Computed values

| Crystal | Space group | Method | Result |
|---|---|---|---|
| orthorhombic Ba2CaMg | Imm2 | DFT (r2SCAN) | 5p-projected electron count per Ba site in the occupied bands 6.0; occupied Ba 5p band center relative to the Fermi level -14.50 eV |
| Pb2BiAlS5 | Cmc21 | DFT (r2SCAN) | 6s-projected electron count per Pb site in the occupied bands 1.9; centroid of the occupied Pb 6s PDOS (E_VBM = 0) -6.91 eV; 6p-projected electron count per Pb site in the occupied bands 1.4; 6s-projected electron count per Bi site in the occupied bands 2.0; centroid of the occupied Bi 6s PDOS (E_VBM = 0) -9.76 eV; 6p-projected electron count per Bi site in the occupied bands 2.1 |